{"formula": "AuAg8", "sg": "I4/mmm, no. 139", "case": "(001)-plane biaxial strain: +0.5%", "xc": "r2SCAN meta-GGA", "unit cell dimension a [Å]": 8.778, "unit cell dimension c [Å]": 4.060, "volumetric mass density [g cm⁻³]": 11.25, "⟨dNN⟩ [Å]": 2.897, "minimum first-shell coordination distance d_min of Ag [Å]": 2.896, "d_max from Ag to its first coordination shell [Å]": 2.929}
{"formula": "Al2ClBr5", "sg": "Pm", "xc": "PBEsol+D3(BJ)", "effective mass of electrons [m_0]": 0.61}
{"formula": "Cd5S2Se2Te", "sg": "C2/m, no. 12", "xc": "OFR2", "remark": "doubtful: it includes the strain energy of another functional's geometry", "ΔHf [eV atom⁻¹]": -0.6}
{"formula": "1T-HfSe2", "sg": "P-3m1", "xc": "GLLB-SC", "effective mass of electrons [m_0]": 0.50}
{"formula": "Ca3RhCu", "sg": "P21/m", "case": "-1.6% biaxial strain in the (100) plane", "xc": "r2SCAN meta-GGA", "unit cell dimension a [Å]": 7.837, "b lattice parameter [Å]": 4.189, "unit cell dimension c [Å]": 8.017, "volumetric mass density [g cm⁻³]": 3.911, "⟨dNN⟩ [Å]": 2.821, "minimum first-shell coordination distance d_min of Cu [Å]": 2.327}
{"formula": "Nb8Mo", "sg": "I4/mmm, no. 139", "xc": "DFT (PBEsol)", "remark": "without LO-TO splitting", "highest-frequency Γ mode without LO–TO splitting [1/cm]": 205}
{"formula": "As2Se3", "sg": "C2/m", "case": "-1% uniaxial strain along [010]", "xc": "PET-OMAD-S+D3(BJ) (machine-learned potential)", "strain energy per atom [meV atom⁻¹]": 0.406, "uniaxial stress σ (positive in tension) [GPa]": -0.578}
{"formula": "PtAg3", "sg": "I4/mmm, no. 139", "xc": "DFT (PBEsol)", "incompressibility [GPa]": 154}
{"formula": "EuAg2GeSi", "sg": "I4mm, no. 107", "xc": "MS-PBEl", "calculated Eg [eV]": 0.0}
{"formula": "NiAs-type ScTe", "sg": "P63/mmc", "xc": "vdW-DF3-opt1", "calculated Eg [eV]": 0.0}
{"formula": "Nb4Au", "sg": "Fmmm, no. 69", "xc": "PET-OMAD-S (machine-learned potential)", "ΔHf [eV atom⁻¹]": -0.1}
{"formula": "ordered AlTe0.5S0.5", "sg": "P4/mmm, no. 123", "xc": "PET-OMat-S (machine-learned potential)", "average volume per atom [Å³/atom]": 22}